First-principles data

Formula  Space group  Case  Method  Remark  Result
bare alpha-Al2O3 (0001)  -  C atom (bonded to 2 O, and to O of the surface) of intact adsorbed CO2, coverage = 0.73/nm2  PBEsol ΔSCF on r2SCAN+rVV10 geometries  not checked against measurements; less sure, as electrons probably drifted into a level that the hole pulls down  C 1s binding energy shift relative to C bonded to 2 O in gas-phase CO2 -1.82 eV
Cu(111) (clean surface)  -  C atom (bonded to 3 H and C; one of 2 alike) of intact adsorbed acetylacetone (enol), coverage = 1.14/nm2  PBEsol ΔSCF on r2SCAN+rVV10 geometries  not checked against measurements  core-level C 1s binding-energy shift (relative to C bonded to 3 H and C in gaseous Hacac, 1.50 Å from its heavy neighbour, after adding the adsorbate-free surface's work function) -1.10 eV
diamond cubic Si  Fd-3m  interstitial C next to interstitial F, charge -1, atom: C with 3 Si at 1.76 to 1.82 Å, part of the defect  HSE06 ΔSCF on r2SCAN geometries  such values missed their lab check; one k-point can split like atoms by about 0.3 eV  C 1s BE shift referenced to the carbon-on-silicon defect with charge 0 -3.03 eV
β-Si3N4(0001) with 6.0 F and 6.0 NH per nm²  -  C atom (in C4H12HfO4; bonded to 3 H and O; C-O 1.39 Å; one of 3 alike) of reacted Hf(OMe)4 (turned into C4H12FHfO4 (with F from the slab, on Si)), coverage = 0.67/nm2  r2SCAN ΔSCF on r2SCAN+rVV10 geometries  not checked against measurements; other products may be lower  C 1s binding energy shift relative to C bonded to 3 H and O in gas-phase Hf(OMe)4 -0.61 eV; initial-state part of the C 1s shift (relative to C bonded to 3 H and O in gaseous Hf(OMe)4) 0.23 eV; final-state (screening) part of the C 1s shift (relative to C bonded to 3 H and O in gaseous Hf(OMe)4) -0.84 eV
CoSi2(111) without adsorbates, its outer trilayer consisting of one Co plane between two Si planes  -  C atom (bonded to 3 H and N; one of 2 alike) of intact adsorbed SiMe3(NMe2), coverage = 0.91/nm2  PBEsol ΔSCF on r2SCAN+rVV10 geometries  not checked against measurements  C 1s BE shift from C attached to 3 H and one N in TMSDMA vapor, after addition of the adsorbate-free substrate's work function -0.37 eV
bare Ir(111)  -  C atom (in CH3; bonded to 3 H, and to Ir of the surface) of the adsorbed product of the step Pt(MeCp)Me3 → Pt(MeCp)Me2* + Me*, coverage 0.98 per nm²  RPBE ΔSCF on r2SCAN+rVV10 geometries  not checked against measurements; the product may have lower forms  core-level C 1s binding-energy shift (relative to C bonded to 3 H and C in gaseous Pt(MeCp)Me3, after adding the adsorbate-free surface's work function) -2.45 eV
α-cristobalite SiO2(101) with 4.9 single silanols per nm²  -  C atom (in C16H41HfN4; bonded to 3 H and C; 3.0 Å above the adsorbate-free surface's top heavy atom; one of 7 alike) of reacted Hf(NEt2)4 (turned into C16H41HfN4 (with H from the slab, on O)), coverage 0.61 per nm²  r2SCAN ΔSCF on r2SCAN+rVV10 geometries  not checked against measurements; other products may be lower  core-level C 1s binding-energy shift (relative to C bonded to 3 H and C in gaseous Hf(NEt2)4) -0.19 eV; initial-state part of the C 1s shift (relative to C bonded to 3 H and C in gaseous Hf(NEt2)4) 0.32 eV; final-state (screening) part of the C 1s shift (relative to C bonded to 3 H and C in gaseous Hf(NEt2)4) -0.51 eV
bare a-InGaZnO4  -  C atom (bonded to H, C and 2 Co) of intact adsorbed dicobalt hexacarbonyl tert-butylacetylene, coverage = 0.86/nm2  r2SCAN ΔSCF on r2SCAN+rVV10 geometries  not checked against measurements; one small patch, and a learned potential made the glass  core-level C 1s binding-energy shift (relative to C bonded to H, C and 2 Co in gaseous CCTBA) -0.19 eV; initial-state part of the C 1s shift (relative to C bonded to H, C and 2 Co in gaseous CCTBA) 0.71 eV; final-state (screening) part of the C 1s shift (relative to C bonded to H, C and 2 Co in gaseous CCTBA) -0.90 eV
Mo(110) (clean surface)  -  C atom (in C2H5; bonded to 3 H and C, and to Mo of the surface) of the adsorbed product of the step ZnEt2 → ZnEt* + Et*, coverage = 0.89/nm2  RPBE ΔSCF on r2SCAN+rVV10 geometries  not checked against measurements; the product may have lower forms  C 1s CLS (reference: C bonded to 3 H and C in gas-phase Et2Zn, work function φ of the adsorbate-free surface added) -0.92 eV
hydroxylated monoclinic HfO2(-111) surface (2.3 terminal OH/nm², 2.3 bridging OH/nm²)  -  C atom (in C5H5Hf; bonded to H, 2 C and Hf; one of 5 alike) of the adsorbed product of the step O-H* + (O)2Hf(C5H5)(NMe2)* → (O)3Hf(C5H5)* + HNMe2 (earlier: HfCp(NMe2)3 binds at O-H and loses NMe2 as HNMe2, then the grafted group loses NMe2 as HNMe2 to another O-H), coverage = 0.76/nm2  HSE06 ΔSCF on r2SCAN+rVV10 geometries  not checked against measurements; the product may have lower forms  C 1s core-level shift (CLS) referenced to the C atom with H, 2 C and Hf neighbors in an isolated HfCp(NMe2)3 molecule 0.23 eV
Ru(0001), with a quarter layer of O in hcp hollows (2×2)  -  C atom (in C2H6ClSi; bonded to 3 H and Si; one of 2 alike) of reacted SiMe2Cl2 (split into C2H6ClSi (on O and Ru) and Cl (on Ru)), coverage 0.99 per nm²  RPBE ΔSCF on r2SCAN+rVV10 geometries  not checked against measurements; other products may be lower; the hole is probably overscreened in this small cell  core-level C 1s binding-energy shift (relative to C bonded to 3 H and Si in gaseous SiMe2Cl2, after adding the adsorbate-free surface's work function) -0.92 eV
C (carbon)  Fd-3m  substitutional Se impurity (Se_C), charge +2, atom: C with 3 C at 1.52 Å and 1 Se at 1.78 Å, 1.8 Å from the defect  PBEsol ΔSCF on r2SCAN geometries  such values missed their lab check  ΔBE(C 1s) vs. defect-free bulk 2.59 eV